DFT results

tetragonal PbSnO2 in P4mm, nanosheet, 3L | HSE06@PBE (remark: doubtful) | ionisation energy: 6.01 eV